First-principles data

compound  system  method  remark  result
amorphous In-Ga-Zn oxide (In:Ga:Zn = 3:2:1)  O atom (bonded to 1 In, 2 Ga and 1 Zn at 1.86 to 2.22 Å), defect-free, quenched sample 4  LAK on r²SCAN geometries  such values missed their lab check; a learned potential made the glass  nuclear quadrupole coupling constant C_Q of ¹⁷O 2.45 MHz
amorphous InGaO_x (In/Ga = 1/1)  O atom (bonded to 1 In and 2 Ga; 3.42 Å from the defect) at an O vacancy (charge 0; the missing O was bonded to 1 In and 2 Ga; nearest metals Ga at 1.5 Å, In at 1.6 Å, Ga at 2.6 Å, Ga at 3.3 Å and In at 3.4 Å)  LAK on r²SCAN geometries  such values missed their lab check; a learned potential made the glass  nuclear quadrupole coupling constant C_Q of ¹⁷O 2.64 MHz
amorphous In-Ga oxide (In:Ga = 1:5)  O atom (bonded to 2 In and 2 Ga; 3.28 Å from the defect) at interstitial H (charge +1; as a hydroxyl; nearest metals Ga at 2.2 Å, Ga at 2.5 Å, In at 2.6 Å, Ga at 2.8 Å and Ga at 3.0 Å)  DFT-r2SCAN  such values missed their lab check; a learned potential made the glass  nuclear quadrupole coupling constant C_Q of ¹⁷O -2.49 MHz; electric-field-gradient (EFG) asymmetry η 0.23
amorphous GaZnO_x (Ga/Zn = 1/1)  O atom (bonded to 1 Ga and 2 Zn; 3.34 Å from the defect) at interstitial H (charge -1; as H on metal; nearest metals Ga at 1.5 Å, Zn at 2.8 Å, Zn at 2.9 Å, Ga at 3.1 Å and Ga at 3.2 Å)  DFT-r2SCAN  such values missed their lab check; a learned potential made the glass; usually not the lowest form at this charge; the sign means little, as η is near 1  nuclear quadrupole coupling constant C_Q of ¹⁷O -3.95 MHz; electric-field-gradient (EFG) asymmetry η 1